Zr₄TaAl (space group Amm2, No. 38) was studied in AM05 (remark: doubtful: it includes the strain energy of another functional's geometry), where its E_form equals -0.1 eV/atom.

Within DFT (LDA), Ga₃AlN₃As (space group P3m1, No. 156) is found to have a density of states within about 0.2 eV of the Fermi energy of 0.131 states/eV per atom.

Within SevenNet-l3i5 (machine-learned potential), AgLiZnTe₂ (space group P3m1, No. 156) is found to have a lowest optical phonon frequency at Γ (imaginary shown as negative) of 32.33 cm-1.

Within DFT-PBEsol, ordered PbSe₀.₈Te₀.₂ (space group R3m, No. 160) (same cell size and shape as Hg₅Se₄Te) is found to have a lowest optical phonon frequency at Γ (imaginary shown as negative) of -45.00 cm-1.

TiGeSi (space group C2/m, No. 12) (same cell size and shape as MoGeSi) was studied in OFR2, where its density of states within about 0.2 eV of the Fermi energy equals 0.823 states/eV per atom.

Within PET-OMat-S (machine-learned potential), Mg2Zn2S3Te (space group Amm2) (at 4 GPa) is found to have a lowest optical phonon frequency at Γ (imaginary shown as negative) of 38.12 cm-1.

V₂IrC (space group R3m, No. 160) was studied in SOGGA, where its density of states within about 0.2 eV of the Fermi energy equals 0.569 states/eV per atom and its mean Fermi velocity ⟨vF⟩ equals 3.118 10⁵ m/s.

Within DFT-HSE06, SbRuF6 (space group R-3) (remark: doubtful: it relaxed to a cell whose proportions differ from the given one's by over 8%) is found to have a total magnetic moment per atom of 0.1 μ_B/atom.

Pb3SeTe2 (space group Immm) was studied in DFT-r2SCAN, where its calculated VBM–CBM gap equals 0.8 eV.

Within DFT-HSE06, TiIr₃ (space group P6₃/mmc, No. 194) is found to have a calculated VBM–CBM gap of 0.0 eV.

Na3WO3F3 (space group R3) was studied in DFT-r2SCAN, where its E_form equals -2.7 eV/atom.

Ta₂RhCo (space group P4/mmm, No. 123) was studied in DFT-HSE06, where its lowest optical phonon frequency at Γ (imaginary shown as negative) equals 104.5 cm-1.

Within PET-MAD-S 1.6 (machine-learned potential), Na₂InGaS₄ (space group I-42m, No. 121) is found to have an incompressibility of 43 GPa.

Within PET-OMat-S (machine-learned potential), InGa₃N₃As (space group Cm, No. 8) (+3% equibiaxial strain in (010)) is found to have a volume of 16 Å3/atom.

Within DFT-PBEsol, BaMgAu₂ (space group R-3m, No. 166) is found to have a C13 of 28.52 GPa, a C33 of 63.93 GPa, a C44 of 18.87 GPa, a direction-averaged Drude plasma frequency of 4.878 eV, a basal-plane Drude plasma energy ħω_p of 5.441 eV and a c-axis Drude plasma frequency of 3.490 eV.

Within DFT-r2SCAN, LaHfNbO₆ (space group P-31c, No. 163) (-1% equibiaxial strain in (0001)) (remark: without LO-TO splitting) is found to have an ω_max(Γ) of 727 cm-1.

Within DFT-HSE06, Ti₃Ir₂ZnGa₂Al (space group Amm2, No. 38) is found to have a volume of 15 Å3/atom.

Y₂Pt₃Si (space group R-3m, No. 166) was studied in r²SCAN+SOC, where its volume equals 18 Å3/atom.

LuCo2Ge2 (space group Fmmm) was studied in HSEsol, where its density of states within about 0.4 eV of the Fermi energy equals 0.248 states/eV per atom.

Within DFT-r2SCAN, Nb5Ru (space group P4/mmm) (-0.8% uniaxial strain along [100]) is found to have a density of states within about 0.2 eV of the Fermi energy of 0.757 states/eV per atom, a strain energy Es of 0.550 meV per atom and a uniaxial stress (+ tensile, − compressive) of -1.401 GPa.

Within DFT-r2SCAN, MgTi₂O₄ (space group Fd-3m, No. 227) (+2% equibiaxial strain in (110)) is found to have a density of states within about 0.4 eV of the Fermi energy of 0.615 states/eV per atom, a strain energy Es of 7.200 meV per atom and an average in-plane normal stress (+ tensile, − compressive) of 5.318 GPa.

Within DD-r²SCANH, VF₅ (space group Cc, No. 9) (P = 0.5 GPa) is found to have a calculated minimum direct energy gap of 8.275 eV.

Within DFT-PBEsol, MgCdZn₃Se₅ (space group Imm2, No. 44) is found to have a CBM effective mass of 0.10 m₀.

Within DFT-PBEsol, Pb₃Be₂S₅ (space group R-3m, No. 166) is found to have a lowest optical phonon frequency at Γ (imaginary shown as negative) of -139.6 cm-1.